According to SevenNet-l3i5+D3(BJ) (machine-learned potential), ordered Ba0.5Sr0.5FCl (space group #74) has a transverse speed of sound in a polycrystal of 2.131 km/s and an elastic Debye temperature of 254.4 K.
According to DFT (LDA), a 2D sheet of S2Se4Sn3 (space group #12) (2-layer slab) has an electron affinity of 5.4 eV.
According to DFT (PBE), ordered PbS0.5Se0.5(11-20) (space group #166) (d_slab = 10.8 Å) has a surface energy of 0.4 J/m².
At the PET-MAD-S 1.6+D3(BJ) (machine-learned potential) level, Cs2AgSbCl6 double perovskite (space group Fm-3m) shows an energy of formation of -1.6 eV per atom.
According to DFT (PBEsol), β-magnesium pyrophosphate(110) (d_slab = 15.0 Å) has a calculated band gap of 5.0 eV.
At the DFT (PBEsol) level, a tungsten substitutional on tantalum (WTa) (site 1 of 2) in lutetium scandium tantalum oxide LuScTa2O8 (space group #3) (site fraction 1/4) shows a net spin moment of the cell of 1 μB and a largest spin moment on one atom of 0.658 μB.
At the hybrid DFT (HSE06) level, a film with its surfaces parallel to the (001) planes of lead selenide (around 9 angstroms thick, outermost lead swapped out for barium) shows a calculated smallest direct gap of 1.840 eV.
According to HSE06@PBE, Ga3B4As7 (space group Cm) (remark: doubtful) has a calculated gap between filled and empty levels of 0.999 eV.
At the DFT (PBEsol) level, a film with its surfaces parallel to the (110) planes of copper (roughly 8 angstroms thick) (remark: doubtful) shows a density of states within about 0.2 eV of the Fermi level of 0.386 states/eV per atom.
At the DFT (PBE) level, ordered AlP0.8As0.2(100) (space group #82) (d_slab = 4.4 Å) shows a mean distance to the nearest neighbour of 2.306 Å, a distance between the film's outermost nuclei of 3.556 Å and a shortest distance between two atoms of 2.244 Å.
According to DFT (PBE), a film with its surfaces parallel to the (111) planes of Ag-Au compound Ag3Au (around 7 angstroms thick, outermost silver swapped out for cadmium) has a work function of 4.2 eV.
According to DFT (PBEsol), the (11-20) surface of Al5P3As2 (space group R3m) (3.9 Å film) has an electron affinity of 3.8 eV.